Calculated properties

triclinic Y3AuS6 (P-1), gold-197 Mössbauer spectra / DFT-r2SCAN / Mössbauer quadrupole splitting of gold: 1.91 mm/s / electric field gradient Vzz at Au: 17.9 ×10²¹ V/m² / Au-site field-gradient asymmetry parameter: 0.18
monoclinic Zn2VIO7 (Pc) / DFT-r2SCAN / m*_pol (electron): 6.4 m0
monoclinic SrLaIr (P21/m), iridium-193 Mössbauer spectra / DFT-r2SCAN / Mössbauer quadrupole splitting of iridium: -0.66 mm/s / electric field gradient Vzz at Ir: -4.24 ×10²¹ V/m² / Ir-site field-gradient asymmetry parameter: 0.29
tetragonal Ba2Mg4InSn3 (P-4m2) / DFT-r2SCAN / incompressibility K: 39.5 GPa / A^U: 0.09
tetragonal Pt7SnSi2 (I4/mmm) / DFT-r2SCAN / electric field gradient Vzz at Si: 0.12 ×10²¹ V/m²
orthorhombic Ce2IrPdGe4 (Amm2) / DFT-r2SCAN / electric field gradient Vzz at Ir: -4.82 ×10²¹ V/m² / Ir-site field-gradient asymmetry parameter: 0.65 / Ir quadrupolar coupling magnitude: 95.2 MHz / highest Ir NQR frequency: 50.8 MHz / Pd-site field-gradient asymmetry parameter: 0.13
rhombohedral NaSr3Be3(BO3)3F4 (R3m) / DFT-r2SCAN / root mean square atomic displacement (B, ∥ c, 298 K): 0.088 Å / r.m.s. amplitude of thermal vibration of B transverse to the c-axis at T = 298 K: 0.086 Å / root mean square atomic displacement (O, ∥ c, 298 K): 0.124 Å / r.m.s. amplitude of thermal vibration of O transverse to the c-axis at T = 298 K: 0.098 Å / root mean square atomic displacement (F, ∥ c, 298 K): 0.106 Å / r.m.s. amplitude of thermal vibration of F transverse to the c-axis at T = 298 K: 0.105 Å
orthorhombic Mn2PdPt5 (Pbam) / r²SCAN+SOC / Mn orbital moment for magnetization along the a axis: 0.019 μB / Pd orbital moment for magnetization along the a axis: 0.005 μB / Mn orbital moment for magnetization along the b axis: 0.019 μB / Pd orbital moment for magnetization along the b axis: 0.004 μB